[TM] Pd2In3 [P-3m1], +1.2% uniaxial strain along [0001]: average DOS within approximately ±0.2 eV of the Fermi level = 0.289 states/eV per atom, uniaxial stress (tension positive) = 1.742 GPa